{"formula": "HfZr3Ga2", "sg": "Fmm2", "xc": "SCAN", "N(E) within ~0.2 eV of E_F [states/eV per atom]": 0.935}
{"formula": "Ir2Si3Ti3", "sg": "No. 189", "xc": "r²SCAN", "N(E) within ~0.2 eV of E_F [states/eV per atom]": 0.663}
{"formula": "AsCaRh", "sg": "No. 187", "xc": "PBEsol+SOC", "N(E) within ~0.2 eV of E_F [states/eV per atom]": 0.759, "average band velocity magnitude at E_F [10⁵ m/s]": 4.492}
{"formula": "MgSn3Sr", "sg": "No. 119", "xc": "vdW-DF3-opt1", "N(E) within ~0.2 eV of E_F [states/eV per atom]": 0.495}
{"formula": "V2Se", "sg": "P4/nmm", "case": "on the lattice of V2Te", "xc": "LDA", "N(E) within ~0.2 eV of E_F [states/eV per atom]": 0.855}
{"formula": "In3NbTe2", "sg": "No. 139", "case": "using the In3SbTe2 cell parameters", "xc": "GGA-PBEsol", "N(E) within ~0.2 eV of E_F [states/eV per atom]": 1.242}
{"formula": "plumbic oxide (PbO2)", "sg": "No. 12", "xc": "rev-vdW-DF2", "N(E) within ~0.2 eV of E_F [states/eV per atom]": 0.126}
{"formula": "YPd", "sg": "Cmcm", "case": "+2.4% uniaxial strain along [010]", "xc": "OFR2", "N(E) within ~0.2 eV of E_F [states/eV per atom]": 0.708, "average band velocity magnitude at E_F [10⁵ m/s]": 4.640, "tension-positive uniaxial stress [GPa]": 1.830}
{"formula": "Ca4HgPd4Zn", "sg": "No. 12", "xc": "HSE06", "N(E) within ~0.2 eV of E_F [states/eV per atom]": 0.333}
{"formula": "HfSiTi", "sg": "No. 129", "case": "uniaxially strained by +2.4% along [110]", "xc": "HSE06", "N(E) within ~0.2 eV of E_F [states/eV per atom]": 0.565, "E(ε) − E(0) [meV atom⁻¹]": 5.986, "tension-positive uniaxial stress [GPa]": 4.803}
{"formula": "CuSiV2", "sg": "No. 123", "case": "using the V2CuAl cell parameters", "xc": "rMS-RPBEl", "N(E) within ~0.2 eV of E_F [states/eV per atom]": 0.519}
{"formula": "Cu2HgS2SnTe2", "sg": "No. 42", "xc": "WC", "N(E) within ~0.2 eV of E_F [states/eV per atom]": 0.121}
{"formula": "MoNbSi4", "sg": "No. 12", "xc": "HSE06", "N(E) within ~0.2 eV of E_F [states/eV per atom]": 0.226, "Hill shear modulus [GPa]": 163.2, "isotropic Young's modulus in the Voigt–Reuss–Hill (VRH) scheme [GPa]": 387.5, "VRH Poisson's ratio": 0.187, "polycrystalline longitudinal sound velocity [km/s]": 8.397, "v_t (polycrystal) [km/s]": 5.210}
{"formula": "AuPt4", "sg": "No. 166", "xc": "LDA", "N(E) within ~0.2 eV of E_F [states/eV per atom]": 1.426}
{"formula": "fcc zinc metal", "xc": "GGA-PBEsol", "N(E) within ~0.2 eV of E_F [states/eV per atom]": 0.317, "intraband plasma frequency ω_p (isotropic average) [eV]": 11.75, "bulk resistivity × MFP, directional mean [10⁻¹⁶ Ω m²]": 5.721, "experiment": "Zn (P63/mmc): plasma energy = 10.01 eV"}
{"formula": "niobium hemicarbide (Nb2C)", "sg": "No. 164", "case": "uniaxially strained by -2.4% along [0001]", "xc": "r²SCAN", "N(E) within ~0.2 eV of E_F [states/eV per atom]": 0.384, "average band velocity magnitude at E_F [10⁵ m/s]": 3.379, "E(ε) − E(0) [meV atom⁻¹]": 10.78, "tension-positive uniaxial stress [GPa]": -10.02}